Compound	Theory	Remark	Migration barrier of the interstitial H [eV]
lattice diffusion of H in W	RPBE	the same calculation in r2SCAN missed its lab check	0.20